DFT results

formula, space group, method, result, measured
MgAgGa3Sb4, P-43m, r2SCAN+rVV10, E_form -0.07 eV atom⁻¹, -
CsGaSe2-mC16, -, HSEsol, calculated bandgap energy 3.51 eV, -
Cu8Cr4Ge7O24, P2/m, r2SCAN+U, mass per unit volume 5.32 g/cm3; decomposition energy ΔEd (compound minus competing phases) 79 meV per atom, -
InWO3, P2_1/c, r2SCAN meta-GGA, E_form -1.84 eV atom⁻¹, -
V6InSn, Pm-3, DFT (PBEsol), E_form 0.02 eV atom⁻¹, -
Tl4SnS3, P4/ncc, r2SCAN+rVV10, mass per unit volume 7.89 g/cm3; decomposition energy ΔEd (compound minus competing phases) 28 meV per atom; atomization energy per atom 3.18 eV atom⁻¹, density 7.84 g/cm³ (tetragonal)
RbN, C2/m, r2SCAN meta-GGA, mass per unit volume 2.15 g/cm3; decomposition energy ΔEd (compound minus competing phases) 6 meV per atom; atomization energy per atom 2.90 eV atom⁻¹; density of states at the Fermi level 0.51 per eV per atom, -
ZnAlPO, P2, r2SCAN+rVV10, V/N 15.0 Å³/atom, -
BiB4N4, R-3m, HSE06 hybrid DFT, calculated bandgap energy 0.00 eV, -
Li2CoFeAlS5, P1, r2SCAN meta-GGA, shear modulus 22 GPa; modulus of elasticity 59 GPa, -
KClF6, R-3, r2SCAN meta-GGA, K0 20 GPa, -
SF2, P4_2/mnm, r2SCAN+rVV10, net magnetic moment μ 0.00 μB/atom, -